1. palladium difluoride (Pa-3): a study of an altermagnet's splitting in HSE06 (with r2SCAN's k-mesh correction) (remark: from a coarse k-mesh) HSE06-calculated average altermagnetic (AM) splitting of opposite-spin bands 0.042 eV
2. RuCuLa₂O₆ (P-1): a test of r2SCAN's magnetic order (no splitting calculated) HSE06-calculated average altermagnetic (AM) splitting of opposite-spin bands 0.000 eV
3. MnBaS₂ (Cmcm): a test of r2SCAN+rVV10's magnetic order (no splitting calculated) HSE06-calculated average altermagnetic (AM) splitting of opposite-spin bands 0.000 eV
4. TlTiF4 (C2/c): a test of r2SCAN+rVV10's magnetic order (no splitting calculated) HSE06-calculated average altermagnetic (AM) splitting of opposite-spin bands 0.000 eV
5. Mn₂PbOF₄ (Imm2): a study of an altermagnet's splitting in HSE06 (with r2SCAN+U's k-mesh correction) (remark: from a coarse k-mesh) HSE06-calculated average altermagnetic (AM) splitting of opposite-spin bands 0.033 eV
6. Mn2VF6 (P42/mnm): a study of an altermagnet's splitting in HSE06 (with r2SCAN+U+rVV10's k-mesh correction) (remark: from a coarse k-mesh) HSE06-calculated average altermagnetic (AM) splitting of opposite-spin bands 0.009 eV
7. dimolybdenum pentoxide (C2/c): a test of r2SCAN+U's magnetic order (no splitting calculated) HSE06-calculated average altermagnetic (AM) splitting of opposite-spin bands 0.000 eV
8. Co₂RbF₇ (I4₁/amd): a study of an altermagnet's splitting in HSE06 (with r2SCAN's k-mesh correction) (remark: from a coarse k-mesh) HSE06-calculated average altermagnetic (AM) splitting of opposite-spin bands 0.050 eV
9. Sr2YFe3O8 (P4/mmm): a test of r2SCAN+U's magnetic order (no splitting calculated) HSE06-calculated average altermagnetic (AM) splitting of opposite-spin bands 0.000 eV
10. RuOF3 (C2): a study of an altermagnet's splitting in HSE06 (with r2SCAN's k-mesh correction) (remark: from a coarse k-mesh) HSE06-calculated average altermagnetic (AM) splitting of opposite-spin bands 0.075 eV
11. Mo₂Pr₂O₇ (I4₁/a): a test of r2SCAN+U's magnetic order (no splitting calculated) HSE06-calculated average altermagnetic (AM) splitting of opposite-spin bands 0.000 eV
12. Mn₂CaCl₆ (Pnnm): a study of an altermagnet's splitting in HSE06 (with r2SCAN+U's k-mesh correction) HSE06-calculated average altermagnetic (AM) splitting of opposite-spin bands 0.052 eV
13. MoP₂O₇ (P2₁): a test of r2SCAN+U's magnetic order (no splitting calculated) HSE06-calculated average altermagnetic (AM) splitting of opposite-spin bands 0.000 eV
14. TlMnZrF7 (Cmcm): a test of r2SCAN+U's magnetic order (no splitting calculated) HSE06-calculated average altermagnetic (AM) splitting of opposite-spin bands 0.000 eV
15. Ni₂AgF₆ (P2₁/c): a study of an altermagnet's splitting in HSE06 (with r2SCAN+rVV10's k-mesh correction) HSE06-calculated average altermagnetic (AM) splitting of opposite-spin bands 0.030 eV
16. Fe₂MnLi₃F₁₂ (P2₁/c): a test of r2SCAN+U's magnetic order (no splitting calculated) HSE06-calculated average altermagnetic (AM) splitting of opposite-spin bands 0.000 eV
17. Nb₄CsBr₁₁ (Pmma): a test of r2SCAN+rVV10's magnetic order (no splitting calculated) HSE06-calculated average altermagnetic (AM) splitting of opposite-spin bands 0.000 eV
18. Sr2InRuO6 (P42/n): a study of an altermagnet's splitting in HSE06 (with r2SCAN's k-mesh correction) (remark: from a coarse k-mesh) HSE06-calculated average altermagnetic (AM) splitting of opposite-spin bands 0.017 eV
19. Pd₂LiF₅ (I4₁/amd): a study of an altermagnet's splitting in HSE06 (with r2SCAN's k-mesh correction) HSE06-calculated average altermagnetic (AM) splitting of opposite-spin bands 0.049 eV
20. AgO2 (R-3m): a test of r2SCAN's magnetic order (no splitting calculated) HSE06-calculated average altermagnetic (AM) splitting of opposite-spin bands 0.000 eV
21. MnGeO₄ (I4₁md): a study of an altermagnet's splitting in HSE06 (with PBEsol's k-mesh correction) (remark: from a coarse k-mesh) HSE06-calculated average altermagnetic (AM) splitting of opposite-spin bands 0.049 eV
22. Mn₂NaSbSe (I4₁md): a study of an altermagnet's splitting in HSE06 (with r2SCAN's k-mesh correction) (remark: from a coarse k-mesh) HSE06-calculated average altermagnetic (AM) splitting of opposite-spin bands 0.246 eV
23. Cu₄Cs₂ClF₁₁ (C2): a study of an altermagnet's splitting in HSE06 (with r2SCAN's k-mesh correction) (remark: from a coarse k-mesh) HSE06-calculated average altermagnetic (AM) splitting of opposite-spin bands 0.263 eV
24. CrCuRbF₆ (C2): a test of r2SCAN's magnetic order (no splitting calculated) HSE06-calculated average altermagnetic (AM) splitting of opposite-spin bands 0.000 eV
25. FeLiF₄ (P2₁2₁2): a test of r2SCAN+U's magnetic order (no splitting calculated) HSE06-calculated average altermagnetic (AM) splitting of opposite-spin bands 0.000 eV
26. copper(II) hydroxyfluoride (Pna2₁): a study of an altermagnet's splitting in HSE06 (with r2SCAN's k-mesh correction) HSE06-calculated average altermagnetic (AM) splitting of opposite-spin bands 0.013 eV
27. CoCsBr₃ (P6₃/mmc): a test of r2SCAN+U's magnetic order (no splitting calculated) HSE06-calculated average altermagnetic (AM) splitting of opposite-spin bands 0.000 eV
28. cobalt(II) tellurite (Pnma): a study of an altermagnet's splitting in HSE06 (with r2SCAN+rVV10's k-mesh correction) HSE06-calculated average altermagnetic (AM) splitting of opposite-spin bands 0.017 eV
29. LiNiO2 (C2/m): a test of r2SCAN+U's magnetic order (no splitting calculated) HSE06-calculated average altermagnetic (AM) splitting of opposite-spin bands 0.000 eV
30. kamiokite (Mo₃Fe₂O₈): a study of an altermagnet's splitting in HSE06 (with r2SCAN+U's k-mesh correction) (remark: from a coarse k-mesh) HSE06-calculated average altermagnetic (AM) splitting of opposite-spin bands 0.002 eV
31. Cu(AsF6)F (Imma): a study of an altermagnet's splitting in HSE06 (with r2SCAN's k-mesh correction) HSE06-calculated average altermagnetic (AM) splitting of opposite-spin bands 0.011 eV
32. FeAgCsF₆ (P4₁): a study of an altermagnet's splitting in HSE06 (with r2SCAN+rVV10's k-mesh correction) (remark: from a coarse k-mesh) HSE06-calculated average altermagnetic (AM) splitting of opposite-spin bands 0.037 eV